According to the Boltzmann equation for a metal (r2SCAN, scaled by Ziman's formula, with PBEsol's spin-orbit correction), Au$_2$CsIn$_3$ (R$\bar{3}$m) (spin-orbit: if heavy) has an electrical resistivity due to phonon scattering at 77 K in the Ziman approximation, using r2SCAN with any correction for spin-orbit interaction of 6.40 uOhm cm.

According to r2SCAN+rVV10, the (120) facet of Al$_3$SbTe$_3$ (Pmm2) has a VBM depth below vacuum of 5.17 eV.